DFT results

A (11-20) film of AlBAs2 (about 9 Å thick ({110} on the underlying cubic axes), with P for the outermost As) was studied in HSE06, where its EA equals 4.4 eV.

Within r2SCAN, Hf3TiCN3 (Cm) is found to have an electronic DOS in a window of about ±0.4 eV centered on the Fermi energy of 0.291 states/eV per atom.

Within PBEsol, the (001) face of rutile-type calcium dibromide (P4_2/mnm) (11.0 Å thick layer) is found to have a VBM depth below vacuum of 6.0 eV.

Within LDA, a freestanding sheet of CdNiCl4 (C2/m) (number of layers: 2) is found to have an EA of 5.7 eV.

Within PBEsol, a freestanding sheet of alpha-molybdenum(III) chloride (number of layers: 2) is found to have a computed band-gap energy of 0.3 eV.

Within LDA, the (11-20) face of scandium orthoaluminate (ScAlO3) (R3c) (10.2 Å thick layer) is found to have a VBM depth below vacuum of 7.0 eV.

Ti2NbN3 (I4/mmm) was studied in PET-MAD-S 1.6 (machine-learned potential), where its bulk modulus B_0 equals 267 GPa.

Within AM05, LaMnSi (P4/nmm) (remark: doubtful: it includes the strain energy of another functional's geometry) is found to have a formation energy of -0.5 eV/atom.

Within r2SCAN, a neutral germanium monovacancy in ordered Ge1.5Si1.5N4 (R3) (28 atoms per supercell) is found to have a M_tot per cell of 4 μ_B and a max. atomic spin moment m_s of 0.568 μ_B.

Within PBEsol, R8 Ge (R-3) is found to have an electronic DOS in a window of about ±0.2 eV centered on the Fermi energy of 0.133 states/eV per atom.

Oxygen substituting for nitrogen (site 4 of 4) in Ta3Mo3N4 (P4mm) (with 12.5% oxygen) was studied in r2SCAN+D3(BJ)-ATM, where its electronic DOS in a window of about ±0.4 eV centered on the Fermi energy equals 0.308 states/eV per atom.

Neutral bismuth on the thallium site in TlBi2 (P6/mmm) (36-atom supercell, Bi-rich conditions) was studied in PET-MAD-S 1.6 (machine-learned potential), where its ΔE_f equals 0.6 eV.

The neutral nitrogen interstitial in columbium carbide (NbC) (I4/mmm) (+1.6% biaxial (001) strain, 32-atom supercell, C-rich conditions) was studied in PBEsol, where its ΔE_f equals 2.9 eV.

Within PBE, neutral aluminum on the zirconium site in D022 zirconium trialuminide (I4/mmm) (36-atom supercell, Al-rich conditions) is found to have a ΔE_f of 0.7 eV.

Experimentally, Si0.5Ge0.5 (alloy, amorphous) has an optical gap of 1.43 eV (film, hydrogenated a-Si,Ge:H, about 50 at.% Ge, magnetron sputtered, Tauc plot). The (001) surface of SiGe (C2/m) (20.1 Å film, hydrogen-capped) was studied in HSE06@PBE, where its computed band-gap energy equals 1.4 eV.

Within MACE-MPA-0 (machine-learned potential), W2MoSi6 (Fmmm) is found to have a Hill-averaged shear modulus G_H of 192.5 GPa and a VRH-averaged elastic modulus E of 472.3 GPa.